Simulation summary

## AlIn3NSb3 [Cm, No. 8]
PET-OMat-S (machine-learned potential) results
formation energy per atom: -0.06 eV atom⁻¹

## HfTi3Sn8 [P422]
r2SCAN+D3(BJ)-ATM results
remark: doubtful: the cell and its end members may not have kept one structure
ΔE_mix vs. I4/mcm HfSn2 and I4/mcm TiSn2: 4.551 meV/atom

## Zn2Co3Ti [P4/mmm, No. 123]
optB88-vdW results
DOS near EF (about ±0.2 eV): 0.608 states/eV per atom

## Ge2O3 [R-3, No. 148]
rVV10 results
electron effective mass: 1.35 m0

## Ti2TaN3 [I4/mmm]
SOGGA results
calculated band gap: 0.00 eV

## InGa3Al3Sb7 [R3m]
PET-OMAD-S (machine-learned potential) results
bulk modulus B0: 47 GPa

## MgSc2Ti [P4/mmm]
PBEsol results
formation energy per atom: 0.01 eV atom⁻¹

## AlAu2Y [Fm-3m, No. 225], in the unit cell of ZrAu2Al
HSE06 results
calculated band gap: 0.00 eV